With a hydrogen-like model (on r²SCAN+rVV10's band mass), we obtain for Br_S in ordered Ac2Te0.5Se0.5S2 in P2/m, #10 (remark: a hydrogen-like estimate) a Br donor level below the conduction band minimum (HSE06) of 0.04 eV and a HSE06 depth of the defect's deepest level from the nearer band edge of 0.04 eV.